Compound  Case  Method  Remark  Result
Ge diffusion along the Σ7 (21-30)[0001] symmetric tilt grain boundary in hcp Ru  -  DFT (r2SCAN)  this method missed its lab check  Q ∥ [0001] (incl. any defect formation) 2.27 eV; Q ∥ [4-510] (incl. any defect formation) 3.49 eV
H diffusion along the coincidence interface of Rh(111) with bcc Ta(110)  domain matching at 6:5 surface unit cells, 19.5° twist, Ta carrying strains of -0.4% and -2.4%  RPBE  the same calculation in r2SCAN missed its lab check; an idealized interface; metastable, as the host can rebuild around the defect; the defect probably lies lower away from the interface  Q ∥ [-101] (incl. any defect formation) 0.41 eV; Q ∥ [1-21] (incl. any defect formation) 0.41 eV; activation energy in the easiest direction minus the bulk value 0.04 eV; activation enthalpy of s·δ·D_gb relative to volume diffusion, lowest-energy direction -0.07 eV